Simulation summary

1. the aqueous cleavage of the Al-O bond of Al(OH)F(H2O)-OAl(OH)2(H2O) (a cluster model of Al2O3) by HF, 3 further explicit waters, etchant at 1 mol/L, a path on which the metal first binds the new group: ωB97M-V/C-PCM//B3LYP-D4 (remark: this method missed its lab check; the change with temperature is unreliable; the metal has fewer neighbors than in many solids, so may react far more easily than its film; the metal may hold too few waters; ωB97M-V's barriers on metals are below measured ones; forms with a further bridge, which can be much lower, were left out) log10 of the pseudo-first-order Eyring rate constant per bond in s⁻¹ at 80 °C and 1 mol/L etchant 4.5
2. Si-O bond cleavage in Si(OH)2F-OH by H2PO4⁻ in aqueous solution, 1 M etchant, 3 more waters treated explicitly, associative channel: ωB97M-V/C-PCM//B3LYP-D4 (remark: this method missed its lab check; the change with temperature is unreliable) log10 of the pseudo-first-order Eyring rate constant per bond in s⁻¹ at 80 °C and 1 mol/L etchant 7.8, log10 of the pseudo-first-order Eyring rate constant per bond in s⁻¹ at 160 °C and 1 mol/L etchant 6.9
3. wet-etch step in which H3PO4 in water breaks the Mo-O bond of the MoO3 cluster model MoO2(OH)-OMoO2OH, 3 extra explicit H2O, [etchant] = 1 M, incoming ligand coordinates to the metal first: PBE0-D3(BJ)/SMD//B3LYP-D4 (remark: this method missed its lab check; the change with temperature is unreliable; the metal has fewer neighbors than in many solids, so may react far more easily than its film; the metal may hold too few waters; ωB97M-V's barriers on metals are below measured ones; forms with a further bridge, which can be much lower, were left out) log10 of the pseudo-first-order Eyring rate constant per bond in s⁻¹ at 80 °C and 1 mol/L etchant 7.6, log10 of the pseudo-first-order Eyring rate constant per bond in s⁻¹ at 160 °C and 1 mol/L etchant 7.0
4. the aqueous cleavage of the Si-O bond of SiF3-OSiH3 (a cluster model of SiO2) by HF, 1 further explicit water, etchant at 1 mol/L, associative path: LC-ωPBE-D3(BJ)/SMD//B3LYP-D4 (remark: this method missed its lab check; the change with temperature is unreliable) log10 of the pseudo-first-order Eyring rate constant per bond in s⁻¹ at 80 °C and 1 mol/L etchant 2.2
5. HF/H3PO4 attack on the Si–N bond of Si(OSiH3)(NH2)2–NHSiH3 (SiON cluster model) in water, microsolvated by 3 additional H2O, c(preassociated etchant) = 1 mol/L, associative path: PBE0-D3(BJ)/SMD//B3LYP-D4 (remark: this method missed its lab check; the change with temperature is unreliable; probably overstates the barrier, as another protonated group would leave first; another of the molecules may react from a side branch more easily; ωB97M-V's Si-N barriers are far below those from measured etch rates) log10(k_Eyring/s⁻¹) per bond at 80 °C with 1 mol/L pre-associated etchant 1.1, log10(k_Eyring/s⁻¹) per bond at 160 °C with 1 mol/L pre-associated etchant 3.5
6. aqueous HF2⁻ attack on the Si-H bond of the silicon native oxide model cluster Si(OSiH3)2(SiH3)-H in the presence of NH4⁺, microsolvated by 3 additional H2O, c(preassociated etchant) = 1 mol/L, associative path: PBE0-D3(BJ)/SMD//B3LYP-D4 (remark: this method missed its lab check; the change with temperature is unreliable) log10(k_Eyring/s⁻¹) per bond at 80 °C with 1 mol/L pre-associated etchant 2.4
7. the aqueous cleavage of the Ga-N bond of Ga(NH2)2(NH3)-NHGa(NH2)2(NH3) (a cluster model of GaN) by H3PO4, 3 further explicit waters, etchant at 1 mol/L, a path on which the metal first binds the new group: ωB97M-V/C-PCM//B3LYP-D4 (remark: this method missed its lab check; the change with temperature is unreliable; the metal has fewer neighbors than in many solids, so may react far more easily than its film; the metal may hold too few waters; ωB97M-V's barriers on metals are below measured ones; forms with a further bridge, which can be much lower, were left out) log10 of the pseudo-first-order Eyring rate constant per bond in s⁻¹ at 80 °C and 1 mol/L etchant 7.1, log10 of the pseudo-first-order Eyring rate constant per bond in s⁻¹ at 160 °C and 1 mol/L etchant 8.3
8. aqueous-phase hydrolysis of the Si-O linkage by H3O⁺ in the SiF3-OSi(OH)3 cluster representing SiO2, 1 M etchant, 6 more waters treated explicitly, associative channel: LC-ωPBE-D3(BJ)/SMD//B3LYP-D4 (remark: this method missed its lab check; the change with temperature is unreliable; probably too high, as the hydronium must stay beside the bond) log10 of the pseudo-first-order Eyring rate constant per bond in s⁻¹ at 80 °C and 1 mol/L etchant 4.2, log10 of the pseudo-first-order Eyring rate constant per bond in s⁻¹ at 160 °C and 1 mol/L etchant 3.8
9. aqueous reaction between the HF2⁻ anion and SiH2(OH)-H that breaks the Si–H bond, 1 M etchant, 3 more waters treated explicitly, associative channel: r2SCAN-D4/SMD//B3LYP-D4 (remark: this method missed its lab check; the change with temperature is unreliable) log10 of the pseudo-first-order Eyring rate constant per bond in s⁻¹ at 80 °C and 1 mol/L etchant 5.9
10. Si–O bond cleavage in Si(OH)3-OH by F⁻ in aqueous solution, 1 M etchant, 4 more waters treated explicitly, associative channel: PBE0-D3(BJ)/SMD//B3LYP-D4 (remark: this method missed its lab check; the change with temperature is unreliable) log10 of the pseudo-first-order Eyring rate constant per bond in s⁻¹ at 80 °C and 1 mol/L etchant 1.0
11. attack by H2O2, with retention of its O–O bond, that ruptures the Y–O bond of an Y(OH)2(H2O)-OY(OH)2(H2O) cluster representing Y2O3 in aqueous medium, 3 extra explicit H2O, [etchant] = 1 M, incoming ligand coordinates to the metal first: r2SCAN-D4/SMD//B3LYP-D4 (remark: this method missed its lab check; the change with temperature is unreliable; the metal has fewer neighbors than in many solids, so may react far more easily than its film; the metal may hold too few waters; ωB97M-V's barriers on metals are below measured ones; forms with a further bridge, which can be much lower, were left out) log10 of the pseudo-first-order Eyring rate constant per bond in s⁻¹ at 80 °C and 1 mol/L etchant 6.2
12. aqueous oxidation of the Si-Si bond of Si(OH)3-SiH2PH2 (a cluster model of phosphorus-doped silicon) by H2O2, 3 extra explicit H2O, [etchant] = 1 M, multistep oxidation pathway: PBE0-D3(BJ)/SMD//B3LYP-D4 (remark: this method missed its lab check; the change with temperature is unreliable) log10 of the pseudo-first-order Eyring rate constant per bond in s⁻¹ at 80 °C and 1 mol/L etchant -2.4